DFT results

- LiInSnTe₃Se (space group P1): PBEsol atomic volume 31.7 Å^3/atom